the reaction Hf(N(CH3)2)N* + H* → HfN* + HN(CH3)2* on Hf/N-terminated HfN(100) by harmonic transition-state theory on r²SCAN+rVV10//rev-vdW-DF2 (remark: the same calculation in rev-vdW-DF2 missed its lab check on barriers; the program warned about an electronic state; the saddle is only one stage's, and another may be higher; DFT didn't follow the whole path) => log10 of the forward rate constant in s⁻¹ (200 °C, per site at unit coverages) -10.2, log10 of the forward rate constant in s⁻¹ (300 °C, per site at unit coverages) -6.0, log10 of the forward rate constant in s⁻¹ (400 °C, per site at unit coverages) -3.1, log10 of the backward rate constant in s⁻¹ (300 °C, per site at unit coverages) 7.3